* Ba2AgSbO6 (space group I4/m, tetragonal): r2SCAN formation energy -1.9 eV/atom
* La6Ge2RuS14 (space group P3, trigonal): r2SCAN formation energy -1.8 eV/atom